When LiNiBC [No. 129] is calculated with DFT (LDA) (remark: doubtful: the cell is unstable against strain in DFT), the C11 is 53.20 GPa, the C12 is 135.1 GPa, the C13 is 78.41 GPa, the C33 is 99.74 GPa and the C44 is -54.42 GPa.